Calculated properties

| compound | case | functional | remark | result |
|---|---|---|---|---|
| bare (101̄0) surface of GaN | ordered monolayer of the alcohol C8H18O (R-OH → RO* + H*, R = octyl, H* on a surface anion), 2.43 × 10¹⁴ molecules/cm², 2 per cell | r²SCAN+rVV10 on rev-vdW-DF2 geometries | this kind of calculation missed its lab check; such changes were mostly too negative | work function change upon coating (vacuum level shift, no band bending) -0.24 eV |
| bare (100) surface of TiC | ordered monolayer of the phosphonic acid C8H19O3P (R-PO(OH)2 → RPO3H* + ½ H2, R = octyl), 4.29 × 10¹⁴ molecules/cm², 2 per cell | optB88-vdW on rev-vdW-DF2 geometries | this kind of calculation missed its lab check; such changes were mostly too negative; noisy by about 0.05 eV | work function difference (coated minus uncoated) -0.19 eV |
| bare (11̄02)-oriented α-Al₂O₃ substrate | ordered monolayer of the thiol C10H5F17S (R-SH → RS* + H*, R = 1H,1H,2H,2H-perfluorodecyl, H* on a surface anion), 2.74 × 10¹⁴ molecules/cm², 2 per cell | rev-vdW-DF2 | this kind of calculation missed its lab check; such changes were mostly too negative | work function change upon coating (vacuum level shift, no band bending) 0.53 eV |
| clean Au(111) | ordered monolayer of the thiol C6H5F9S (R-SH → RS* + ½ H2, R = 1H,1H,2H,2H-perfluorohexyl), 2.29 × 10¹⁴ molecules/cm², 1 per cell | rev-vdW-DF2 | this kind of calculation missed its lab check; without the metal adatoms that real thiolates bind; such changes were mostly too negative; without the herringbone reconstruction | work function difference (coated minus uncoated) -0.25 eV |
| clean Rh(111) | ordered monolayer of the carboxylic acid C5H10O2 (R-COOH → RCOO* + ½ H2, R = butyl), 4.6 × 10¹⁴ molecules/cm², 2 per cell | optB88-vdW on rev-vdW-DF2 geometries | this kind of calculation missed its lab check; such changes were mostly too negative; noisy by about 0.05 eV | work function difference (coated minus uncoated) -1.62 eV |
| bare Ta(110) | ordered monolayer of the sulfonic acid C8H18O3S (R-SO3H → RSO3* + ½ H2, R = octyl), 3.72 molecules per nm², 2 per cell | BEEF-vdW on rev-vdW-DF2 geometries | this kind of calculation missed its lab check; such changes were mostly too negative; its size may be too small, as electrons may leak into the layer | work function difference (coated minus uncoated) -3.14 eV |
| clean Ag(111) | ordered monolayer of the thiol C6HF5S (R-SH → RS* + ½ H2, R = pentafluorophenyl), 3.47 × 10¹⁴ molecules/cm², 2 per cell | BEEF-vdW on rev-vdW-DF2 geometries | this kind of calculation missed its lab check; without the metal adatoms that real thiolates bind; such changes were mostly too negative | work function difference (coated minus uncoated) 1.15 eV |
| bare (100) surface of TiN | ordered monolayer of the thiol C12H23F3S (R-SH → RS* + ½ H2, R = 12,12,12-trifluorododecyl), 4.48 × 10¹⁴ molecules/cm², 2 per cell | rev-vdW-DF2 | this kind of calculation missed its lab check; such changes were mostly too negative | work function difference (coated minus uncoated) 2.75 eV |
| bare RuAl(110) | ordered monolayer of the thiol C11H25NS (R-SH → RS* + ½ H2, R = 11-aminoundecyl), 5.32 molecules per nm², 2 per cell | optB88-vdW on rev-vdW-DF2 geometries | this kind of calculation missed its lab check; r2SCAN+rVV10's magnetism here may be an artefact; such changes were mostly too negative; noisy by about 0.05 eV | work function difference (coated minus uncoated) -0.70 eV |
| bare tetragonal SrTiO3(001), TiO2-ended | ordered monolayer of the carboxylic acid C9H18O2 (R-COOH → RCOO* + H*, R = octyl, H* on a surface anion), 4.95 × 10¹⁴ molecules/cm², 3 per cell | BEEF-vdW on rev-vdW-DF2 geometries | this kind of calculation missed its lab check; such changes were mostly too negative | work function change upon coating (vacuum level shift, no band bending) -0.66 eV |
| clean Cu(100) | ordered monolayer of the carboxylic acid C12H22O2 (R-COOH → RCOO* + ½ H2, R = undec-10-enyl), 3.94 × 10¹⁴ molecules/cm², 1 per cell | optB88-vdW on rev-vdW-DF2 geometries | this kind of calculation missed its lab check; such changes were mostly too negative; noisy by about 0.05 eV | work function difference (coated minus uncoated) -0.47 eV |
| bare m-ZrO₂(1̄11) surface | ordered monolayer of the thiol C11H25NS (R-SH → RS* + H*, R = 11-aminoundecyl, H* on a surface anion), 4.51 × 10¹⁴ molecules/cm², 2 per cell | optB88-vdW on rev-vdW-DF2 geometries | this kind of calculation missed its lab check; such changes were mostly too negative; protons moved, so the layer isn't quite the equation's product | work function change upon coating (vacuum level shift, no band bending) -0.29 eV |
| Si(111), with one OH on each top Si atom | ordered monolayer of the aminosilane C14H16F17NSi (O-H* + R-SiMe2(NMe2) → O-SiMe2R* + HNMe2, R = 1H,1H,2H,2H-perfluorodecyl), 2.23 × 10¹⁴ molecules/cm², 2 per cell | rev-vdW-DF2 | this kind of calculation missed its lab check; such changes were mostly too negative | work function change upon coating (vacuum level shift, no band bending) 0.49 eV |
| clean Re(0001) | ordered monolayer of the amine C12H27N (R-NH2 → RNH2*, R = dodecyl), 5.08 × 10¹⁴ molecules/cm², 1 per cell | optB88-vdW on rev-vdW-DF2 geometries | this kind of calculation missed its lab check; such changes were mostly too negative; noisy by about 0.05 eV | work function difference (coated minus uncoated) -3.05 eV |
| bare (110) surface of NiAl | ordered monolayer of the phosphonic acid C8H19O3P (R-PO(OH)2 → RPO3* + H2, R = octyl), 3.46 × 10¹⁴ molecules/cm², 2 per cell | optB88-vdW on rev-vdW-DF2 geometries | this kind of calculation missed its lab check; such changes were mostly too negative; noisy by about 0.05 eV; the molecules pull a cation off the surface, and may etch it | work function difference (coated minus uncoated) -1.72 eV |
| bare rutile TiO2(110) | ordered monolayer of the carboxylic acid C5H10O2 (R-COOH → RCOO* + H*, R = butyl, H* on a surface anion), 2.61 molecules per nm², 1 per cell | BEEF-vdW on rev-vdW-DF2 geometries | this kind of calculation missed its lab check; sensitive to the slab's thickness; such changes were mostly too negative | work function change upon coating (vacuum level shift, no band bending) -1.32 eV |
| clean Ir(111) | ordered monolayer of the thiol C2H6S (R-SH → RS* + ½ H2, R = ethyl), 3.93 × 10¹⁴ molecules/cm², 1 per cell | r²SCAN+rVV10 on rev-vdW-DF2 geometries | this kind of calculation missed its lab check; such changes were mostly too negative | work function difference (coated minus uncoated) -1.99 eV |
| bare rutile GeO2(110) | ordered monolayer of the sulfonic acid C10H5F17O3S (R-SO3H → RSO3* + H*, R = 1H,1H,2H,2H-perfluorodecyl, H* on a surface anion), 3.74 molecules per nm², 2 per cell | BEEF-vdW on rev-vdW-DF2 geometries | this kind of calculation missed its lab check; sensitive to the slab's thickness; such changes were mostly too negative | work function change upon coating (vacuum level shift, no band bending) -0.09 eV |
| clean Al(111) | ordered monolayer of the thiol C2H6S (R-SH → RS* + ½ H2, R = ethyl), 4.84 × 10¹⁴ molecules/cm², 1 per cell | BEEF-vdW on rev-vdW-DF2 geometries | this kind of calculation missed its lab check; such changes were mostly too negative; a thicker slab binds a little more weakly | work function difference (coated minus uncoated) -0.86 eV |
| pristine (010) surface of β-Ga₂O₃ | ordered monolayer of the carboxylic acid C13H26O2 (R-COOH → RCOO* + H*, R = dodecyl, H* on a surface anion), 2.91 × 10¹⁴ molecules/cm², 2 per cell | BEEF-vdW on rev-vdW-DF2 geometries | this kind of calculation missed its lab check; such changes were mostly too negative | work function change upon coating (vacuum level shift, no band bending) -1.45 eV |
| clean Mo(110) | ordered monolayer of the carboxylic acid C8H8O2 (R-COOH → RCOO* + ½ H2, R = benzyl), 4.09 × 10¹⁴ molecules/cm², 2 per cell | BEEF-vdW on rev-vdW-DF2 geometries | this kind of calculation missed its lab check; such changes were mostly too negative; a carboxylate has bent over, and binds through its carbon too | work function difference (coated minus uncoated) -0.53 eV |
| bare (101̄0) surface of AlN | ordered monolayer of the thiol C6H6S (R-SH → RS* + H*, R = phenyl, H* on a surface anion), 4.32 × 10¹⁴ molecules/cm², 2 per cell | optB88-vdW on rev-vdW-DF2 geometries | this kind of calculation missed its lab check; such changes were mostly too negative | work function change upon coating (vacuum level shift, no band bending) -0.26 eV |
| bare Ni(111) | ordered monolayer of the amine C6H7N (R-NH2 → RNH2*, R = phenyl), 4.81 molecules per nm², 2 per cell | r²SCAN+rVV10 on rev-vdW-DF2 geometries | this kind of calculation missed its lab check; such changes were mostly too negative | work function difference (coated minus uncoated) -2.64 eV |
| clean Pt(111) | ordered monolayer of the carboxylic acid C12H24O2 (R-COOH → RCOO* + ½ H2, R = undecyl), 4.28 × 10¹⁴ molecules/cm², 2 per cell | optB88-vdW on rev-vdW-DF2 geometries | this kind of calculation missed its lab check; such changes were mostly too negative; noisy by about 0.05 eV | work function difference (coated minus uncoated) -1.96 eV |
| (0001) face of α-quartz (SiO₂) carrying 9.7 geminal silanol groups per square nanometre | ordered monolayer of the aminosilane C10H16F9NSi (O-H* + R-SiMe2(NMe2) → O-SiMe2R* + HNMe2, R = 1H,1H,2H,2H-perfluorohexyl), 3.25 × 10¹⁴ molecules/cm², 2 per cell | rev-vdW-DF2 | this kind of calculation missed its lab check; such changes were mostly too negative | work function change upon coating (vacuum level shift, no band bending) 0.35 eV |
| clean Ru(101̄0) | ordered monolayer of the phosphonic acid C8H19O3P (R-PO(OH)2 → RPO3H* + ½ H2, R = octyl), 3.49 × 10¹⁴ molecules/cm², 2 per cell | rev-vdW-DF2 | this kind of calculation missed its lab check; such changes were mostly too negative | work function difference (coated minus uncoated) -1.26 eV |
| bare rutile SnO₂(110) | ordered monolayer of the phosphonic acid C2H7O3P (R-PO(OH)2 → RPO3H* + H*, R = ethyl, H* on a surface anion), 4.66 × 10¹⁴ molecules/cm², 2 per cell | BEEF-vdW on rev-vdW-DF2 geometries | this kind of calculation missed its lab check; sensitive to the slab's thickness; such changes were mostly too negative; not every molecule is bonded to the surface | work function change upon coating (vacuum level shift, no band bending) -1.94 eV |
| clean (001) surface of tetragonal, β-Mo₂N-structured W₂N | ordered monolayer of the phosphonic acid C4H11O3P (R-PO(OH)2 → RPO3H* + ½ H2, R = butyl), 3.64 × 10¹⁴ molecules/cm², 2 per cell | rev-vdW-DF2 | this kind of calculation missed its lab check; such changes were mostly too negative | work function difference (coated minus uncoated) -2.04 eV |
| bare WC(0001), ending in W | ordered monolayer of the amine C4H11N (R-NH2 → RNH2*, R = butyl), 3.9 × 10¹⁴ molecules/cm², 2 per cell | rev-vdW-DF2 | this kind of calculation missed its lab check; such changes were mostly too negative | work function difference (coated minus uncoated) -2.56 eV |
| bare (100) surface of ZrN | ordered monolayer of the thiol C4H10S (R-SH → RS* + ½ H2, R = butyl), 3.82 × 10¹⁴ molecules/cm², 2 per cell | BEEF-vdW on rev-vdW-DF2 geometries | this kind of calculation missed its lab check; such changes were mostly too negative | work function difference (coated minus uncoated) 0.87 eV |
| bare m-HfO₂(001) surface | ordered monolayer of the carboxylic acid C13H23F3O2 (R-COOH → RCOO* + H*, R = 12,12,12-trifluorododecyl, H* on a surface anion), 2.53 × 10¹⁴ molecules/cm², 2 per cell | r²SCAN+rVV10 on rev-vdW-DF2 geometries | this kind of calculation missed its lab check; such changes were mostly too negative; the surface may rebuild to a lower form; includes a rearrangement of the surface | work function change upon coating (vacuum level shift, no band bending) -0.65 eV |
| pristine (001) surface of β-Mo₂N | ordered monolayer of the amine C4H11N (R-NH2 → RNH2*, R = butyl), 3.69 × 10¹⁴ molecules/cm², 2 per cell | r²SCAN+rVV10 on rev-vdW-DF2 geometries | this kind of calculation missed its lab check; r2SCAN+rVV10's magnetism here may be an artefact; such changes were mostly too negative | work function difference (coated minus uncoated) -2.06 eV |